First-principles data

La4PtSi3 (space group Pmm2); r2SCAN meta-GGA; shortest Si–Si distance 2.52 angstrom; minimum platinum–silicon bond distance d_min 2.62 angstrom; minimum lanthanum–platinum bond distance d_min 3.09 angstrom; minimum lanthanum–silicon bond distance d_min 3.14 angstrom
CsSnI4 (space group Cmcm); r²SCAN+rVV10; daylight transmittance of a 10 nm film 76 %; hyperbolic bandwidth 0.50 eV; absorptive part ε2 of the interband dielectric function averaged from 800 to 2500 nm 2.7
MnPO4·H2O (space group C2/c); r²SCAN+U; Curie-Weiss temperature θCW -12 K
As6Sc5Y (space group C2/m); r2SCAN meta-GGA; L* value 70; a* 0.00; color parameter b* 1; CIELAB chroma 1
Na2Ba3PaS6 (space group C2/m); r²SCAN+rVV10; minimum protactinium–sulfur bond distance d_min 2.78 angstrom; minimum sodium–sulfur bond distance d_min 2.99 angstrom; minimum barium–sulfur bond distance d_min 3.08 angstrom
C2S2Sc3Zr (space group P3m1); r2SCAN meta-GGA; shear modulus of elasticity 104 GPa; Young's modulus 252 GPa; ν 0.21; theoretical density 4.24 g/cc; bulk modulus −V(∂P/∂V) 143 GPa; universal anisotropy 0.01
Ag5Cu3HO16P4 (space group C2/c); r²SCAN+U; average partial charge on silver by Bader partitioning 0.72 e; average partial charge on copper by Bader partitioning 1.31 e; average partial charge on hydrogen by Bader partitioning 0.67 e; average partial charge on phosphorus by Bader partitioning 3.86 e; average partial charge on oxygen by Bader partitioning -1.48 e
BCuNi3Sc (space group P6/mmm); r2SCAN meta-GGA; EFG Vzz (Ni) -3.43 ×10²¹ V/m²; EFG asymmetry parameter η at the Ni site 0.10; magnitude of the Ni quadrupole coupling constant 13.4 MHz; position of the highest-frequency peak in the nickel NQR spectrum 6.73 MHz; EFG Vzz (Cu) -4.35 ×10²¹ V/m²; EFG asymmetry parameter η at the Cu site 0.00
Hf3NbZn8 (space group R3m); r2SCAN meta-GGA; E_f -0.3 eV per atom
CrK2NiSe4 (space group Fddd); r²SCAN+rVV10; minimum chromium–selenium bond distance d_min 2.29 angstrom; minimum nickel–selenium bond distance d_min 2.33 angstrom; minimum potassium–selenium bond distance d_min 3.33 angstrom
InO2H (space group Pnnm); r2SCAN meta-GGA; hole eff. mass (a direction) 1.8 m0; effective hole mass along the crystallographic c axis 3.0 m0; effective hole mass parallel to b 5.9 m0
MgS4Zr2 (space group P2/m); r2SCAN meta-GGA; EFG Vzz (Mg) -0.89 ×10²¹ V/m²; EFG asymmetry parameter η at the Mg site 0.19; magnitude of the Mg quadrupole coupling constant 4.29 MHz; position of the highest-frequency peak in the magnesium NQR spectrum 1.28 MHz
C10H6CaN4O4 (space group I4_1/amd); r²SCAN+rVV10; elastic stiffness C11 78.0 GPa; elastic stiffness C12 20.4 GPa; elastic stiffness C13 8.6 GPa; elastic stiffness C33 52.4 GPa; elastic stiffness C44 6.2 GPa; elastic stiffness C66 2.2 GPa
Y3NS3 (space group Pnma); HSE06 hybrid DFT; theoretical E_gap 2.4 eV
Al5Ba5Ge (space group P-6m2); r2SCAN meta-GGA; reflectance at 450 nm 49 %; reflectance at 550 nm 50 %; reflectance at 633 nm 51 %; reflectance at 650 nm 51 %
Sc2Pt4GaSn (space group Amm2); r2SCAN meta-GGA; bare intraband plasma frequency ħω_p 3.45 eV; smallest principal value of unscreened ħω_p 2.62 eV; ħω of the lowest plasmon 11.98 eV; fraction of incident sunlight absorbed by an opaque specimen 47 %; daylight transmittance of a 10 nm film 27 %; hyperbolic bandwidth 0.06 eV
Ag2AsCu2O6 (space group C2/m); r2SCAN meta-GGA (remark: metallic, and in good metals electrons carry most of the heat); ratio of bulk modulus to shear modulus 2.80; longitudinal wave speed cL 4.52 km/s; shear-wave speed cs 2.22 km/s; average sound speed v_avg 2.50 km/s; Debye temp. 321 K; glass limit of κ_lat 0.93 W/mK
TmNi4P2 (space group P42/mnm); r2SCAN meta-GGA (remark: metallic, and in good metals electrons carry most of the heat); electronic thermal conductivity κe at room temperature estimated using the Wiedemann-Franz law 16 W/mK; ratio of bulk modulus to shear modulus 2.22; longitudinal wave speed cL 5.83 km/s; shear-wave speed cs 3.10 km/s; average sound speed v_avg 3.46 km/s; Debye temp. 444 K; glass limit of κ_lat 1.2 W/mK
B4TbW (space group Pbam); GW (G0W0 from HSE06) (remark: 4f levels left out); theoretical E_gap 0.4 eV
Ba3PuSe7 (space group Imm2); r²SCAN+rVV10; ⟨V_Bader⟩(Ba) 27.1 Å³; ⟨V_Bader⟩(Pu) 19.5 Å³; ⟨V_Bader⟩(Se) 33.6 Å³
YAsO3 (space group R3m); r2SCAN meta-GGA; O 2p orbital occupancy per atom 4.9; barycentre of the filled part of the O 2p band referenced to the valence band edge Ev -2.17 eV
AlNi5 (space group Cmmm); r2SCAN meta-GGA; elastic stiffness C11 283 GPa; elastic stiffness C12 168 GPa; elastic stiffness C13 165 GPa; elastic stiffness C22 282 GPa; elastic stiffness C23 170 GPa; elastic stiffness C33 277 GPa
CoCuHf4P2 (space group Pm); r2SCAN meta-GGA; net magnetic moment μ 0.0 μ_B/atom
Au2CaIn (space group P6_3/mmc); r2SCAN meta-GGA; theoretical band-gap energy (incl. SOC) 0.00 eV